Computed values

| Compound | Functional | Remark | Work of separation [J/m²] |
|---|---|---|---|
| Σ33 [11̄0](554) symmetric tilt CSL boundary in BCC Ta | RPBE | not checked against measurements | 3.70 |
| the Σ53 (6-41)[11-2] symmetric tilt grain boundary in bcc Mo | PBEsol | not checked against measurements | 4.66 |
| Σ39 (111) twist grain boundary in fcc Ir | PBEsol | not checked against measurements | 4.43 |
| Σ37 (43-70)[0001] symmetric tilt grain boundary in hcp Ru | r2SCAN | not checked against measurements; the work of separation may be too high; may not be converged; may depend on the cell's size | 5.76 |
| the Σ89 (850)[001] symmetric tilt grain boundary in fcc Cu | r2SCAN | not checked against measurements | 2.92 |
| the Σ35 (513)[11-2] symmetric tilt grain boundary in diamond-cubic Ge | r2SCAN | not checked against measurements | 2.13 |
| Σ41 (540)[001] symmetric tilt grain boundary in CsCl-type IrAl | PBEsol | not checked against measurements; a lower structure may exist; may depend on the cell's size | 3.19 |
| the Σ41 (443)[1-10] symmetric tilt grain boundary in bcc W | PBEsol | not checked against measurements | 5.24 |